DFT results

| crystal | system | method | remark | C44 [GPa] | C55 [GPa] | C66 [GPa] |
|---|---|---|---|---|---|---|
| Hf₀.₅Zr₀.₅O₂:Pb (Pca2₁, 9.38% cation-site substitution, 4.69% of O sites vacant for charge balance) | cell and ions relaxed to zero stress, single Zr₁₅Hf₁₄Pb₃O₆₁ SQS cell, single-domain state, 1 along the long axis, 3 along P measured from the fluorite phase | DFT (LDA) | not checked against measurements | 77 | 75 | 93 |
| HfO₂:Al (Pca2₁, 6.25% cation-site substitution, 1.56% of O sites vacant for charge balance) | biaxially strained (-2%) (001) film, one Hf₃₀Al₂O₆₃ special quasi-random supercell, monodomain state, direction 1 the long axis and direction 3 the polar axis, with P measured from fluorite | r2SCAN+rVV10 | not checked against measurements | 79 | 83 | 129 |
| polar orthorhombic (Pca21) Hf0.5Zr0.5O2 with Ce on 6.25% of the cation sites | (001) film at +1% biaxial strain, one quasi-random Hf15Zr15Ce2O64 cell, single domain, axis 1 the long one and 3 along the polarization as counted from fluorite | r2SCAN+rVV10 | not checked against measurements | 87 | 81 | 115 |
| Hf₀.₅Zr₀.₅O₂:Ba (Pca2₁, 6.25% cation-site substitution, 3.12% of O sites vacant for charge balance) | biaxially strained (+2%) (001) film, one Hf₁₅Zr₁₅Ba₂O₆₂ special quasi-random supercell, monodomain state, direction 1 the long axis and direction 3 the polar axis, with P measured from fluorite | DFT-PBEsol | not checked against measurements | 72 | 53 | 71 |
| polar orthorhombic (Pca21) Hf0.5Zr0.5O2 with In on 12.5% of the cation sites and Nb on 12.5% of the cation sites | stress-free, one quasi-random Hf12Zr12In4Nb4O64 cell, single domain, axis 1 the long one and 3 along the polarization as counted from fluorite | DFT-PBEsol | not checked against measurements | 80 | 76 | 113 |
| polar orthorhombic (Pca21) ZrO2 with Ti on 12.5% of the cation sites | (001) film at +2% biaxial strain, one quasi-random Zr28Ti4O64 cell, single domain, axis 1 the long one and 3 along the polarization as counted from fluorite | r2SCAN+rVV10 | not checked against measurements; the polar phase is strongly distorted | 73 | 22 | 77 |
| polar orthorhombic (Pca21) Hf0.5Zr0.5O2 with S on 3.12% of the anion sites | cell and ions relaxed to zero stress, single Hf₁₆Zr₁₆O₆₂S₂ SQS cell, single-domain state, 1 along the long axis, 3 along P measured from the fluorite phase | DFT (LDA) | not checked against measurements | 79 | 97 | 134 |
| Hf₀.₅Zr₀.₅O₂:Eu (Pca2₁, 6.25% cation-site substitution, 1.56% of O sites vacant for charge balance) | cell and ions relaxed to zero stress, single Hf₁₅Zr₁₅Eu₂O₆₃ SQS cell, single-domain state, 1 along the long axis, 3 along P measured from the fluorite phase | DFT-PBEsol | not checked against measurements | 81 | 76 | 111 |
| polar orthorhombic (Pca21) HfO2 with Ga on 18.8% of the cation sites and compensating vacancies on 4.69% of the O sites | stress-free, one quasi-random Hf26Ga6O61 cell, single domain, axis 1 the long one and 3 along the polarization as counted from fluorite | DFT-PBEsol | not checked against measurements | 73 | 52 | 90 |
| polar orthorhombic Hf₀.₅Zr₀.₅O₂ with Ge substituting for 6.25% of the cations | biaxially strained (0%) (111) film, one Hf₁₅Zr₁₅Ge₂O₆₄ special quasi-random supercell, monodomain state, direction 1 the long axis and direction 3 the polar axis, with P measured from fluorite | r2SCAN+rVV10 | not checked against measurements | 86 | 70 | 112 |
| polar orthorhombic (Pca21) HfO2 with Sn on 6.25% of the cation sites and uncompensated vacancies on 3.12% of the O sites | stress-free, one quasi-random Hf30Sn2O62 cell, single domain, axis 1 the long one and 3 along the polarization as counted from fluorite | r2SCAN+rVV10 | not checked against measurements | 89 | 90 | 117 |
| polar orthorhombic (Pca21) Hf0.5Zr0.5O2 with La on 12.5% of the cation sites, Ce on 6.25% of the cation sites and compensating vacancies on 3.12% of the O sites | stress-free, one quasi-random Hf13Zr13La4Ce2O62 cell, single domain, axis 1 the long one and 3 along the polarization as counted from fluorite | DFT (r2SCAN) | not checked against measurements; the polar phase is strongly distorted | 72 | 62 | 81 |